When ScFe [Pm-3m] is calculated with r²SCAN+SOC, the electronic DOS in a window of about ±0.2 eV centered on the Fermi energy is 1.480 states/eV per atom, the largest on-site spin moment is 2.643 Bohr magnetons and the maximum absolute site-resolved orbital moment m_orb is 0.062 Bohr magnetons. We ran HSE06 on AlB2-type hafnium diboride (under uniaxial strain of +2% in the [1-100] direction) and found that its electronic DOS in a window of about ±0.2 eV centered on the Fermi energy is 0.090 states/eV per atom, its total energy per atom referenced to zero strain is 7.111 meV atom⁻¹ and its uniaxial stress σ (positive in tension) is 11.44 GPa. We ran MS-PBEl on MoOBr2I2 [C2/m] (+1.5% equibiaxial strain in (001), other strain components zero) and found that its electronic DOS in a window of about ±0.2 eV centered on the Fermi energy is 0.253 states/eV per atom. We ran r2SCAN on SrCd2Ge2 [I4/mmm] and found that its electronic DOS in a window of about ±0.2 eV centered on the Fermi energy is 0.355 states/eV per atom, its ħω_p (directional average) is 3.922 eV, its in-plane Drude plasma frequency is 3.665 eV, its c-axis unscreened plasma energy is 4.392 eV, its ρ × λ (directional average) is 20.28 10⁻¹⁶ Ω m² and its in-plane ρ0 × λ (⊥ c) is 26.16 10⁻¹⁶ Ω m².